First-principles data

r²SCAN gives Sm₂Cu₂In in P4/mbm a Fermi-level DOS projected onto Sm 5d orbitals (per eV per Sm atom) of 1.07, a Fermi-level DOS projected onto Cu 3d orbitals (per eV per Cu atom) of 0.092, a Fermi-level DOS projected onto In 5s orbitals (per eV per In atom) of 0.025 and a Fermi-level DOS projected onto In 5p orbitals (per eV per In atom) of 0.59.

r²SCAN predicts that ErOsB₄ in Pbam has a position of the reflectivity dip of 690 nm and a reflectivity at the dip of 37 %.

r²SCAN+rVV10 gives Tl₅SbS₆ in C2/m a ΔE_hull of 32 meV per atom, an atomization energy per atom of 3.09 eV/atom, a calculated density of 7.41 g/cm³ and a SOC-corrected formation energy of -0.287 eV/atom.

r²SCAN shifted to the HSE06 gap predicts that Li2PbTa2O7 in I4/mmm has a refractive index extrapolated to infinite wavelength of 2.15, an electronic contribution to the dielectric constant of 4.63, an index of refraction n for 589 nm light of 2.21, a static electronic birefringence of 0.000, a double refraction for 589 nm light of 0.008 and a νd of 28.

r²SCAN+U predicts that AcMnAsO₆ in P312 has an average manganese spin moment with its induced spin polarisation included of 3 μ_B.

r²SCAN+rVV10 gives C₈H₃B₂Br₄MnO₃ in P-1 an electron effective mass m* of 10.00 mₑ.

r²SCAN gives CeIn₂ in Imma an average Bader volume of Ce of 25.3 Å³ and an average Bader volume of In of 29.0 Å³.

r²SCAN predicts that CaScAu₂Ga₂ in P-3m1 has a real part of the dielectric function at 633 nm of 3.1 and an ε2 at 633 nm of 20.

r²SCAN gives Rb2Li4Gd4S9 in C2/m a conduction-band density-of-states effective mass of 1.6 mₑ, an effective DOS Nc (T = 300 K) of 4.9e+19 cm⁻³, an energy separation to the next conduction band of the same spin of 0.50 eV, an effective mass of a hole (m*h) of 1.6 mₑ, a hole DOS mass mdh of 2.8 mₑ and a valence-band effective DOS at 300 K of 1.2e+20 cm⁻³.

r²SCAN+rVV10 gives Zn(BF4)2 in C2/m a Pugh's ductility index (B/G) of 1.96, a longitudinal wave velocity of 3.33 km/s, a transverse wave speed cT of 1.83 km/s, an average sound velocity of 2.04 km/s, a θD of 271 K and a minimum lattice contribution to the thermal conductivity of 0.77 W/(m K).

r²SCAN predicts that Ca₂Pd₃Ga₄Si in P-4m2 has a bare plasma frequency ωpl of 5.06 eV, a square root of the mean-square Fermi velocity of 6.77 ×10⁵ m/s, a product of electrical resistivity ρ and carrier mean free path λ of 13.3 ×10⁻¹⁶ Ω m², a plasma frequency along the direction where it is lowest of 2.91 eV, a Drude plasma energy (maximum over directions) of 5.85 eV and a resistivity–mean free path product along the best axis of 9.92 ×10⁻¹⁶ Ω m².

r²SCAN gives Ti₃Te in P2₁/m a Bader partial charge averaged over Ti sites of 0.48 e and a Bader partial charge averaged over Te sites of -1.44 e.

r²SCAN gives LiSr₂Al(CN₂)₄ in C2/c a b-axis hole mass mh,b of 1.4 mₑ, an effective mass of holes in a direction inclined at 3° to [10−1] of 2.5 mₑ and an effective mass of holes in a direction inclined at 3° to [101] of 5.2 mₑ.

r²SCAN predicts that CaLa₂YRh in P4/mmm has an intensity reflection coefficient at 450 nm of 46 %, an intensity reflection coefficient at 550 nm of 54 %, an intensity reflection coefficient at 633 nm of 55 % and an intensity reflection coefficient at 650 nm of 56 %.

r²SCAN gives La₂RuCu₃Ge₄ in P-4m2 a 3d orbital population per Cu atom (occupied states) of 9.7, an occupied Cu 3d band centre relative to EF of -3.57 eV, a 4s orbital population per Ge atom (occupied states) of 1.4, an occupied Ge 4s band centre relative to EF of -8.80 eV, a 4p orbital population per Ge atom (occupied states) of 3.0 and an occupied Ge 4p band centre relative to EF of -3.18 eV.

r²SCAN gives Y₆Ag₂Ge in P-62m a 4d orbital population per Y atom (occupied states) of 2.0, an occupied Y 4d band centre relative to EF of -1.38 eV, a 4d orbital population per Ag atom (occupied states) of 9.7, an occupied Ag 4d band centre relative to EF of -5.00 eV, a 4s orbital population per Ge atom (occupied states) of 1.3 and an occupied Ge 4s band centre relative to EF of -8.54 eV.

r²SCAN gives PdCu5Au4 in P4/mmm a lightness in the CIE L*a*b* color space of 84, a redness (a*) of 1, a yellowness (b*) of 9 and a CIELAB chroma C* of 9.

r²SCAN gives In₅Se in C2/m a Fermi-level DOS projected onto In 5s orbitals (per eV per In atom) of 0.085, a Fermi-level DOS projected onto In 5p orbitals (per eV per In atom) of 0.28 and a Fermi-level DOS projected onto Se 4p orbitals (per eV per Se atom) of 0.16.

r²SCAN gives In₂TeO₆ in Pnnm a computed direct band gap with SOC of 2.36 eV.

r²SCAN+rVV10 gives KIn₂Br₃ in I4/mmm an occupied Br 4p band center relative to the valence band maximum of -3.00 eV.

r²SCAN gives BaPd₂Ga₂ in C2/c an average volume per atom of 22.3 Å³ per atom.

r²SCAN predicts that Hf₆IrIn₂ in P-62m has an average imaginary part of the interband relative permittivity (800–2500 nm) of 28.

HSE predicts that SrTeO₃ in C2 has a computed Eg (direct) of 4.74 eV, a bandgap calculated with spin–orbit coupling (SOC) of 4.70 eV and a computed direct band gap with SOC of 4.73 eV.

r²SCAN predicts that Cs3KPb2F9 in P-3m1 has a minimum Pb–F interatomic distance of 2.25 Å, a minimum K–F interatomic distance of 2.55 Å and a minimum Cs–F interatomic distance of 3.24 Å.